First-principles data

crystal; space group; theory; mass density [g/cm3]; energy above the lowest-energy combination of other phases [meV atom⁻¹]; energy of cohesion [eV atom⁻¹]; density of states at the Fermi level [per eV per atom]
Pd₉Co₃Ti₃Sc; P3̄m1, no. 164; r²SCAN; 9.56; 63; 4.87; 0.30